{"formula": "cleavage of one H atom from adsorbed SiHCl3 to form SiCl3* and H* on the Sc/Si termination of ScSi(010) (axes chosen so that c < a < b)", "xc": "RPBE//rev-vdW-DF2", "remark": "the path may rise further; it probably has a faster way to split; only an estimate, as no saddle converged; a reactant or product has no intact minimum; further bonds break past the saddle", "energy of the transition state relative to the gas-phase reactant [eV]": -1.76}
{"formula": "reaction Ti(N(CH3)2)3(Cp)* → Ti(N(CH3)2)2(Cp)* + N(CH3)2* on Si-terminated C54-TiSi2(111) precovered with 17.6 Ti per nm²", "case": "in-plane cell area 1.82 nm²", "xc": "r²SCAN+rVV10//rev-vdW-DF2", "remark": "the same calculation in rev-vdW-DF2 missed its lab check on clean surfaces' barriers; the surface itself rearranges", "energy of the transition state relative to the gas-phase reactant [eV]": -3.14}